DFT results

* Mn4GaAlC2 (P-6m2): r²SCAN absorptive part of the interband relative permittivity at 3 eV 16, absorptive part of the interband relative permittivity at 5 eV 14
* Sc2MnPd9 (P4/mmm): r²SCAN C11 202 GPa, C12 137 GPa, C13 137 GPa, C33 200 GPa, C44 85.7 GPa, C66 86.6 GPa
* Mg3ZnGa2 (Ibam): r²SCAN shortest Zn–Ga bond length 2.67 Å, shortest Mg–Ga bond length 2.75 Å
* NaCoBr3 (Ama2): r2SCAN+U+rVV10 DOS effective mass m*_DOS (holes) 6.3 m_0, hole effective density of states (Nv) at 300 K 4e+20 cm⁻³, energy separation to the next valence band of the same spin 0.00 eV